{"formula": "Ba5Ti2N6", "sg": "P-1", "xc": "DFT-r2SCAN", "mn* at 19° to the bc-plane normal [m0]": 0.81, "me* at 13° from b [m0]": 1.0, "conduction-band effective mass at 7° from the normal to the (001) plane [m0]": 1.9}
{"formula": "BaBe(AsO4)F", "sg": "Cc", "xc": "DFT-r2SCAN", "mn* at 17° to the bc-plane normal [m0]": 0.54, "electron m* (∥ b) [m0]": 0.55, "conduction-band effective mass at 17° from the c axis [m0]": 0.56}
{"formula": "ordered Sr1.5Ca0.5TcN3", "sg": "P-3m1", "xc": "DFT-r2SCAN", "mn* parallel to the (001) plane [m0]": 1.4, "electron effective mass along c [m0]": 1.5}
{"formula": "YAlSe3", "sg": "Ama2", "xc": "r²SCAN+rVV10", "me*[100] [m0]": 0.26, "electron effective mass along c [m0]": 1.4, "electron m* (∥ b) [m0]": 6.3}
{"formula": "AgMn(IO3)4", "sg": "P-1", "xc": "r²SCAN+rVV10", "conduction-band effective mass at 21° from the normal to the (001) plane [m0]": 30}
{"formula": "Na2MnI2Br2", "sg": "Cmmm", "xc": "r²SCAN+U+rVV10", "electron effective mass along c [m0]": 0.55}
{"formula": "Ca2CuRh3O8", "sg": "Cm", "xc": "DFT-r2SCAN", "electron m* (∥ b) [m0]": 3.4, "mn* at 10° to the bc-plane normal [m0]": 16, "conduction-band effective mass at 10° from the c axis [m0]": 30}
{"formula": "Co5(TeO3)4Br2", "sg": "C2/c", "xc": "r²SCAN+U+rVV10", "electron m* (∥ b) [m0]": 5.5, "conduction-band effective mass at 7° from the normal to the (001) plane [m0]": 17}
{"formula": "IrTaO4", "sg": "I41md", "xc": "DFT-r2SCAN", "mn* parallel to the (001) plane [m0]": 3.0, "electron effective mass along c [m0]": 1.5}
{"formula": "K2Pd3Se4", "sg": "Fddd", "xc": "r²SCAN+rVV10", "electron effective mass along c [m0]": 0.59, "electron m* (∥ b) [m0]": 0.69, "me*[100] [m0]": 1.2}
{"formula": "Mg2HgCdSe4", "sg": "I-42m", "xc": "r²SCAN+rVV10", "mn* parallel to the (001) plane [m0]": 0.15, "electron effective mass along c [m0]": 0.18}
{"formula": "CsTlMo2O8", "sg": "P-3m1", "xc": "DFT-r2SCAN", "mn* parallel to the (001) plane [m0]": 5.9}
{"formula": "manganese dioxide (MnO2)", "sg": "P42/m", "xc": "r²SCAN+U", "mn* parallel to the (001) plane [m0]": 2.7, "electron effective mass along c [m0]": 1.5}
{"formula": "In3CrO6", "sg": "R-3", "xc": "r²SCAN+U", "mn* parallel to the (001) plane [m0]": 0.28, "electron effective mass along c [m0]": 0.29}
{"formula": "Bi24O33(AsO4)2", "sg": "P222", "xc": "DFT-r2SCAN", "electron effective mass along c [m0]": 0.38, "me*[100] [m0]": 1.3, "electron m* (∥ b) [m0]": 4.0}
{"formula": "BaV2O5", "sg": "Pmmn", "xc": "r²SCAN+U", "me*[100] [m0]": 1.1, "electron effective mass along c [m0]": 14}
{"formula": "PrZn3As3", "sg": "P63/mmc", "xc": "DFT-r2SCAN", "mn* parallel to the (001) plane [m0]": 0.37, "electron effective mass along c [m0]": 0.65}
{"formula": "thomsenolite (NaCaAlF6·H2O)", "xc": "DFT-r2SCAN", "electron mass 8° off the [101] direction [m0]": 0.58, "effective electron mass m*e (⊥ to that direction) [m0]": 0.55}
{"formula": "KSrNbSe4", "sg": "P21/m", "xc": "r²SCAN+rVV10", "electron m* (∥ b) [m0]": 0.63, "electron mass 4° off the [10−1] direction [m0]": 1.4, "electron mass 18° off the [101] direction [m0]": 3.5}
{"formula": "C18H28FeN14O2Se2", "sg": "P-1", "xc": "r²SCAN+rVV10", "conduction-band effective mass at 18° from the c axis [m0]": 4.6, "electron mass 20° off the [1−1−1] direction [m0]": 15, "electron mass 10° off the [110] direction [m0]": 20}
{"formula": "Ba3Pa2O5N2", "sg": "I4/mmm", "xc": "DFT-r2SCAN", "mn* parallel to the (001) plane [m0]": 3.5, "electron effective mass along c [m0]": 33}
{"formula": "C20H10ClFN2O", "sg": "P-1", "xc": "r²SCAN+rVV10", "electron effective mass along a direction 2° from [100] [m0]": 3.0, "effective electron mass at 10° to the b* axis [m0]": 29}
{"formula": "ScPaTe4", "sg": "P2/m", "xc": "r²SCAN+rVV10", "electron m* (∥ b) [m0]": 3.7, "conduction-band effective mass at 7° from the normal to the (001) plane [m0]": 12, "electron effective mass along a direction 7° from [100] [m0]": 46}
{"formula": "rhombohedral BaTiO3", "sg": "R3m", "xc": "DFT-r2SCAN", "mn* parallel to the (001) plane [m0]": 1.9, "electron effective mass along c [m0]": 1.5, "observed": "BaTiO3 (phase not stated): electron mass = 10 m_e (smallest effective mass, slightly oxygen-deficient)"}